Simulation summary

formula	case	method	remark	⁶⁷Zn quadrupolar coupling constant C_Q [MHz]
a-InGaZnO₄	Zn atom (bonded to 4 O; 3.95 Å from the defect) at an O vacancy (charge +2; the missing O was bonded to 2 In, 1 Ga and 1 Zn; nearest metals In at 2.3 Å, Zn at 2.4 Å, In at 2.5 Å, Ga at 2.8 Å and Zn at 3.3 Å)	LAK on r²SCAN geometries	such values missed their lab check; a learned potential made the glass	29.8